DFT results

| Compound | Symmetry | Theory | Remark | Highest zone-center phonon frequency [cm⁻¹] |
|---|---|---|---|---|
| hexagonal AuIn<sub>2</sub>Ni<sub>3</sub> | P6/mmm | PET-OMat-S (machine-learned potential) | without LO-TO splitting | 230 |